DFT results

| Crystal | System | Method | Remark | ⁷¹Ga C_Q [MHz] | Electric-field-gradient (EFG) asymmetry η |
|---|---|---|---|---|---|
| a-Ga-Zn-O (cation ratio Ga:Zn = 5:1) | Ga atom (bonded to 4 O; 3.28 Å from the defect) at interstitial H (charge -1; as H on metal; nearest metals Ga at 1.5 Å, Zn at 2.0 Å, Ga at 3.0 Å, Ga at 3.3 Å and Ga at 3.3 Å) | DFT (r2SCAN) | such values missed their lab check; a learned potential made the glass; usually not the lowest form at this charge; includes a lasting rearrangement of the glass | 11.6 | 0.33 |